When tetragonal URh6In [P4/mmm] is calculated with DFT-r2SCAN, the interband part of Im ε(ω) at a photon energy of 3 eV is 22 and the interband part of Im ε(ω) at a photon energy of 5 eV is 8.9. When tetragonal ScFe2Si2 [I4/mmm] is calculated with DFT-r2SCAN, the interband part of Im ε(ω) at a photon energy of 0.5 eV is 47, the interband part of Im ε(ω) at a photon energy of 0.75 eV is 33, the interband part of Im ε(ω) at a photon energy of 1 eV is 29, the interband part of Im ε(ω) at a photon energy of 1.25 eV is 24, the interband part of Im ε(ω) at a photon energy of 1.5 eV is 20 and the interband part of Im ε(ω) at a photon energy of 2 eV is 16. When rhombohedral CoAuGe2 [R-3m] is calculated with DFT-r2SCAN, the interband part of Im ε(ω) at a photon energy of 0.5 eV is 53, the interband part of Im ε(ω) at a photon energy of 0.75 eV is 38, the interband part of Im ε(ω) at a photon energy of 1 eV is 21, the interband part of Im ε(ω) at a photon energy of 1.25 eV is 23, the interband part of Im ε(ω) at a photon energy of 1.5 eV is 21 and the interband part of Im ε(ω) at a photon energy of 2 eV is 18. We ran DFT-r2SCAN on Hf2IrGe2 [C2/m] and found that its interband part of Im ε(ω) at a photon energy of 3 eV is 17 and its interband part of Im ε(ω) at a photon energy of 5 eV is 11. When orthorhombic Ba2Ag3Sn [Fmmm] is calculated with DFT-r2SCAN, the interband part of Im ε(ω) at a photon energy of 0.5 eV is 33, the interband part of Im ε(ω) at a photon energy of 0.75 eV is 30, the interband part of Im ε(ω) at a photon energy of 1 eV is 25, the interband part of Im ε(ω) at a photon energy of 1.25 eV is 26, the interband part of Im ε(ω) at a photon energy of 1.5 eV is 20 and the interband part of Im ε(ω) at a photon energy of 2 eV is 13. When monoclinic RhPd3Ge4 [Pm] is calculated with DFT-r2SCAN, the interband part of Im ε(ω) at a photon energy of 3 eV is 16 and the interband part of Im ε(ω) at a photon energy of 5 eV is 11. We ran DFT-r2SCAN on tetragonal TiMnAl2 [P4/mmm] and found that its interband part of Im ε(ω) at a photon energy of 3 eV is 12 and its interband part of Im ε(ω) at a photon energy of 5 eV is 8.4. We ran DFT-r2SCAN on orthorhombic Pd5PtSn2 [Pbam] and found that its interband part of Im ε(ω) at a photon energy of 0.5 eV is 44, its interband part of Im ε(ω) at a photon energy of 0.75 eV is 39, its interband part of Im ε(ω) at a photon energy of 1 eV is 40, its interband part of Im ε(ω) at a photon energy of 1.25 eV is 54, its interband part of Im ε(ω) at a photon energy of 1.5 eV is 56 and its interband part of Im ε(ω) at a photon energy of 2 eV is 36.